An O atom (bonded to 1 Si at 1.61 Å and 1 Zr at 1.97 Å with an angle of 125°; 5.1 Å from the defect's centre; 2.2 Å into the amorphous SiO2 from the SiO2/Hf0.5Zr0.5O2 interface nearest the channel's lower face) at interstitial H (charge -1; 1.8 Å into the amorphous SiO2 from the SiO2/Hf0.5Zr0.5O2 interface nearest the channel's lower face) in a stack of Hf$_{0.5}$Zr$_{0.5}$O$_2$/SiO$_2$ (IL)/Si(001) was studied in r²SCAN ΔSCF on HSE06 geometries (remark: atoms' shifts narrowly missed their lab check; one small model of the interface), where its O 1s BE shift vs. the same atom without the defect equals -0.34 eV. Within LAK ΔSCF on r²SCAN geometries, an O atom (neighbours Ga at 1.81 Å (which has 4 O), Ga at 1.81 Å (4 O); 2.63 Å from the defect) at an O vacancy with one H 3.4 Å away (charge +1; as H on metal; the missing O was bonded to 2 Ga and 1 Zn; the metals nearest to the vacant site are Ga at 1.7 Å, Ga at 2.0 Å, Zn at 2.1 Å, Ga at 3.3 Å and Zn at 3.4 Å) in amorphous oxide of Ga and Zn in the atomic ratio 2:1 (remark: not checked against measurements; a learned potential made the glass; without the cell's charged background, about 0.2 eV higher per unit of positive charge) is found to have an O 1s chemical shift in binding energy, referenced to the average of all O sites in the defect-free film of -0.71 eV. Within HSE06 ΔSCF, an O atom (bonded to 2 Si at 1.60 to 1.65 Å with an angle of 159°; 2.9 Å from the defect's centre; 0.4 Å into the amorphous SiO2 from the interface) at interstitial H (charge -1; 1.1 Å into the amorphous SiO2 from the interface) in a stack of SiO$_2$/Si(110) interface (remark: atoms' shifts narrowly missed their lab check; one small model of the interface) is found to have an O 1s BE shift vs. the same atom without the defect of -0.53 eV. Within HSE06 ΔSCF on r²SCAN geometries, an O atom (of a hydroxyl; neighbours Ga at 1.87 Å (which has 4 O), Ga at 1.98 Å (5 O); H at 0.983 Å; 0.98 Å from the defect) at interstitial H (charge +1; as a hydroxyl; nearest metals Ga at 2.4 Å, Ga at 2.5 Å, Ga at 2.8 Å, Ga at 3.0 Å and Ga at 3.1 Å) in Ga$_2$O$_3$ in the amorphous state (remark: a learned potential made the glass; includes a lasting rearrangement of the glass; without the cell's charged background, about 0.2 eV higher per unit of positive charge) is found to have an O 1s chemical shift in binding energy, referenced to the average of all O sites in the defect-free film of 1.16 eV. Within r²SCAN ΔSCF on HSE06 geometries, an O atom (bonded to 1 Si at 1.67 Å and 2 Hf at 2.11 to 2.30 Å; 5.2 Å from the defect's centre; 3.2 Å into the amorphous HfSiO4 from the interface) at an O vacancy (charge +2; 2.8 Å into the amorphous HfSiO4 from the interface) in a stack of HfSiO$_4$/Si(001) interface (remark: atoms' shifts narrowly missed their lab check; one small model of the interface; a final state kept from drawing electrons into an empty level) is found to have an O 1s BE shift vs. the same atom without the defect of 1.66 eV. Within HSE06 ΔSCF on r²SCAN geometries, La-site Y adjacent to a missing La atom (Y$_{\mathrm{La}}$–v$_{\mathrm{La}}$) in hexagonal La$_2$O$_3$ (space group P$\bar{3}$m1) (charge -3, atom: O with 1 Y at 2.19 Å and 2 La at 2.28 Å, 2.2 Å from the defect) (remark: such values missed their lab check) is found to have an oxygen 1s core-electron binding energy minus its value at the same site in the defect-free lattice of -0.68 eV and an O 1s core-level binding energy shift relative to the average over O sites in the perfect crystal of -0.55 eV. Within r²SCAN ΔSCF on HSE06 geometries, an O atom (bonded to 3 In at 2.07 to 2.15 Å; 2.4 Å from the defect's centre; 2.6 Å into the amorphous InGaZn4O7 from the interface) at an O vacancy (charge 0; 1.4 Å into the amorphous InGaZn4O7 from the interface) in a stack of non-crystalline Al$_2$O$_3$ layer over a non-crystalline InGaZn$_4$O$_7$ underlayer (remark: atoms' shifts narrowly missed their lab check; one small model of the interface) is found to have an O 1s BE shift vs. the same atom without the defect of 0.12 eV. Within HSE06 ΔSCF on r²SCAN geometries, an O atom (of a hydroxyl; neighbours Zn at 1.99 Å (which has 5 O), In at 2.12 Å (5 O); H at 0.984 Å; 0.98 Å from the defect) at interstitial H (charge -1; as a hydroxyl; nearest metals Zn at 2.4 Å, Ga at 2.6 Å, In at 2.7 Å, In at 2.8 Å and Ga at 3.0 Å) in amorphous In-Ga-Zn oxide (In:Ga:Zn = 2:3:1) (remark: a learned potential made the glass; it may ionize in a larger cell; metals trap two of the electrons, and in HSE06 such forms are almost never as stable as charge +1; without the cell's charged background, about 0.2 eV higher per unit of positive charge) is found to have an O 1s chemical shift in binding energy, referenced to the average of all O sites in the defect-free film of 0.62 eV. Within r²SCAN ΔSCF on HSE06 geometries, an O atom (bonded to 3 Al at 1.77 to 2.01 Å; 4.1 Å from the defect's centre; 4.1 Å into the amorphous Al2O3 from the other interface) at an O vacancy (charge +2; 5.2 Å into the amorphous Al2O3 from the interface) in a stack of non-crystalline Al$_2$O$_3$ layer over a non-crystalline InGa$_3$Zn$_2$O$_8$ underlayer (remark: atoms' shifts narrowly missed their lab check; one small model of the interface) is found to have an O 1s BE shift vs. the same atom without the defect of 1.94 eV. Within HSE06 ΔSCF on r²SCAN geometries, an O atom (neighbours In at 2.08 Å (which has 5 O), In at 2.17 Å (5 O), In at 2.18 Å (5 O), In at 2.32 Å (6 O)) in amorphous indium gallium zinc oxide with an atomic ratio of In:Ga:Zn = 5:1:6 (sample 6, generated by quenching, no defect introduced) (remark: not checked against measurements; a learned potential made the glass) is found to have an O 1s chemical shift in binding energy, referenced to the average of all O sites in the defect-free film of 0.33 eV. Within r²SCAN ΔSCF on HSE06 geometries, an O atom (bonded to 2 Si at 1.62 to 1.65 Å with an angle of 119°; 5.2 Å from the defect's centre; 1.2 Å into the amorphous SiO2 from the interface) at an O vacancy (charge -2; 2.5 Å into the monoclinic HfO2 from the interface) in a stack of m-phase HfO$_2$(001) on an amorphous SiO$_2$ layer (remark: atoms' shifts narrowly missed their lab check; one small model of the interface) is found to have an O 1s BE shift vs. the same atom without the defect of -0.45 eV. Within HSE06 ΔSCF on r²SCAN+rVV10 geometries, an O atom (in CHO2; bonded to C, and to In of the surface; one of 2 alike) of reacted HCOOH (split into CHO2 (on In) and H (on O)) on fluorinated bixbyite In$_2$O$_3$(111) slab with 3.4 bridge-site F atoms per nm² of surface (adsorbed at a surface density of 0.56 × 10¹⁴ per cm²) (remark: not checked against measurements; other products may be lower) is found to have a ΔBE(O 1s) vs. O bonded to C in HCOOH(g) of -1.28 eV.